Computed values

## polar dissociation of an isolated HfBr2 molecule to HfBr⁺ and Br⁻ by electron impact
ωB97M-V//ωB97X-D3(BJ) results
remark: not checked against measurements; spin-contaminated
thermochemical threshold Eth(0 K): 8.22 eV

## gas-phase dissociative electron attachment e⁻ + MoCpF2 → MoCpF⁻ + F
B2GP-PLYP-D3(BJ)//ωB97X-D3(BJ) results
remark: not checked against measurements; a ground state's spin is unsure; spin-contaminated
thermochemical threshold Eth(0 K): 4.09 eV

## electron-impact cracking of Co(CO)(NO)(OH2) gas to Co(CO)(NO)⁺ + H2O + 2e⁻
CCSD(T)//ωB97X-D3(BJ) results
remark: not checked against measurements; some of this molecule's thresholds have a large triples correction
thermochemical threshold Eth(0 K): 8.42 eV

## gas-phase dissociative ionization e⁻ + IrCp(CO)(PMe3) → IrCp(PMe3)⁺ + CO + 2 e⁻
ωB97M-V//ωB97X-D3(BJ) results
remark: not checked against measurements
thermochemical threshold Eth(0 K): 8.73 eV

## electron-attachment-induced cleavage of vapor-phase CFBr3 into neutral CFBr2 and the atomic bromine anion
r2SCAN-D4//ωB97X-D3(BJ) results
remark: not checked against measurements
thermochemical threshold Eth(0 K): -0.95 eV

## gas-phase dissociative ionization e⁻ + Zr(NMe2)(OH) → Zr(NMe2) + OH⁺ + 2 e⁻
PBE0-D3(BJ)//ωB97X-D3(BJ) results
remark: not checked against measurements; a ground state's spin is unsure
thermochemical threshold Eth(0 K): 18.40 eV

## polar dissociation of an isolated BFCl molecule to BF⁺ and Cl⁻ by electron impact
B2GP-PLYP-D3(BJ)//ωB97X-D3(BJ) results
remark: not checked against measurements
thermochemical threshold Eth(0 K): 10.26 eV

## electron-attachment-induced cleavage of vapor-phase AuBr3 into neutral AuBr2 and the atomic bromine anion
ωB97M-V//ωB97X-D3(BJ) results
remark: not checked against measurements
thermochemical threshold Eth(0 K): -2.39 eV

## gas-phase dissociative ionization e⁻ + TaCl4(NEtMe) → TaCl4⁺ + NEtMe + 2 e⁻
PBE0-D3(BJ)//ωB97X-D3(BJ) results
remark: not checked against measurements
thermochemical threshold Eth(0 K): 10.31 eV

## gas-phase dissociative electron attachment e⁻ + InH2(NHMe) → InH(NHMe) + H⁻
ωB97M-V//ωB97X-D3(BJ) results
remark: not checked against measurements
thermochemical threshold Eth(0 K): 2.34 eV

## electron-attachment-induced cleavage of vapor-phase RuH(PF3)2 into neutral Ru(PF3)2 and the atomic hydrogen anion
ωB97M-V//ωB97X-D3(BJ) results
remark: not checked against measurements; a ground state's spin is unsure
thermochemical threshold Eth(0 K): 2.02 eV

## gas-phase dissociative electron attachment e⁻ + PH2Et → PH2 + C2H5⁻
PBE0-D3(BJ)//ωB97X-D3(BJ) results
remark: not checked against measurements
thermochemical threshold Eth(0 K): 3.24 eV

## Cl⁻ formation via the gas-phase ion-pair process NbCl + e → Cl⁻ + Nb⁺ + e
PBE0-D3(BJ)//ωB97X-D3(BJ) results
remark: not checked against measurements; an atom's spin-orbit lowering may be too small
thermochemical threshold Eth(0 K): 7.81 eV

## gas-phase EI fragmentation pathway CH2I + e⁻ → CH2 + I⁺ + 2e⁻
r2SCAN-D4//ωB97X-D3(BJ) results
remark: not checked against measurements
thermochemical threshold Eth(0 K): 13.15 eV

## gas-phase dissociative ionization e⁻ + LaCl2(NHMe) → LaCl(NHMe)⁺ + Cl + 2 e⁻
r2SCAN-D4//ωB97X-D3(BJ) results
remark: not checked against measurements
thermochemical threshold Eth(0 K): 10.61 eV

## gas-phase dissociative ionization e⁻ + CF3CF=CHF → CF3CFCF⁺ (rearranged) + H + 2 e⁻, parent molecule: (Z)-1,2,3,3,3-pentafluoropropene
B2GP-PLYP-D3(BJ)//ωB97X-D3(BJ) results
remark: this method's mean absolute error is over its lab check's limit
thermochemical threshold Eth(0 K): 12.29 eV

## the gas-phase dissociative electron attachment e⁻ + Mo(CO)3(CNMe) → Mo(CO)2(CNMe)⁻ + CO, CNMe: methyl isocyanide
PBE0-D3(BJ)//ωB97X-D3(BJ) results
remark: not checked against measurements
thermochemical threshold Eth(0 K): 0.95 eV

## gas-phase dissociative electron attachment e⁻ + Si(vinyl)Cl2 → SiCl2 + C2H3⁻
B2GP-PLYP-D3(BJ)//ωB97X-D3(BJ) results
remark: not checked against measurements
thermochemical threshold Eth(0 K): 1.83 eV

## gas-phase EI fragmentation pathway FeCl2 + e⁻ → FeCl + Cl⁺ + 2e⁻
ωB97M-V//ωB97X-D3(BJ) results
remark: not checked against measurements; a ground state's spin is unsure
thermochemical threshold Eth(0 K): 17.79 eV

## electron-impact cracking of AgCl(C2H4) gas to AgCl⁺ + C2H4 + 2e⁻
r2SCAN-D4//ωB97X-D3(BJ) results
remark: not checked against measurements
thermochemical threshold Eth(0 K): 11.30 eV

## the gas-phase dissociative ionization e⁻ + CoCl2(OH) → CoCl(OH)⁺ + Cl + 2 e⁻
CCSD(T)//ωB97X-D3(BJ) results
remark: not checked against measurements
thermochemical threshold Eth(0 K): 12.05 eV

## gas-phase DEA pathway from HfCl(NH2) to the fragment anion NH2⁻ and its neutral counterpart HfCl
B2GP-PLYP-D3(BJ)//ωB97X-D3(BJ) results
remark: not checked against measurements; the spin-orbit correction may lower a closed shell slightly too much; spin-contaminated
thermochemical threshold Eth(0 K): 3.95 eV

## gas-phase dissociative ionization e⁻ + SnMe2I → SnMeI⁺ + CH3 + 2 e⁻
ωB97M-V//ωB97X-D3(BJ) results
remark: not checked against measurements
thermochemical threshold Eth(0 K): 9.69 eV

## gas-phase EI fragmentation BF2Br + e⁻ → [BFBr]⁺ + F + 2e⁻
B2GP-PLYP-D3(BJ)//ωB97X-D3(BJ) results
remark: not checked against measurements
thermochemical threshold Eth(0 K): 14.78 eV